DFT results

r2SCAN+rVV10 run on dried amorphous SiO₂ surface with strained, exposed Si and a free OH density of 1.4 nm⁻², surface Si atom (bonded to 4 O, and to O of the adsorbate; 1.5 Å below the adsorbate-free surface's top heavy atom) beside intact adsorbed O3, adsorbed at an areal density of 0.69/nm² (remark: one small patch, and a learned potential made the glass; the surface is metastable, as it has a lower form) finished: smallest bond length d(Si–O) = 1.70 Å, maximum Si–O bond length = 1.78 Å, distance from surface Si to the bonded O atom of the adsorbate = 1.75 Å
r2SCAN+rVV10 run on hydroxylated monoclinic ZrO₂(1̄11) surface (4.5 bridging OH/nm²), Si atom (bonded to 3 O and C, and to O of the surface) of intact adsorbed Si(nPr)(OMe)3, adsorbed at an areal density of 0.75/nm² (remark: a bond of the surface opens) finished: smallest bond length d(Si–O) = 1.71 Å, maximum Si–O bond length = 1.83 Å, Si–C bond length = 1.90 Å, silicon–oxygen bond distance to the surface = 1.73 Å, height along the surface normal, measured from the adsorbate-free slab's topmost heavy atom = 0.9 Å